- Pb2Ti3O8 in C2/m, interstitial Ti: r²SCAN+rVV10 with HSE06 band edges (remark: further charges may be stable) zero-phonon line for hole capture in charge state +3 1.94 eV, Franck–Condon shift for hole capture at charge +3 0.65 eV, mean phonon energy E_ph for capture of a hole by the +3 charge state 69 meV, HR factor S, lower limit (h⁺ capture, charge state +3) 9.4, classical barrier for nonradiative hole capture in charge state +3 0.64 eV, peak photon energy emitted if hole capture by the +3 charge state is radiative 1.29 eV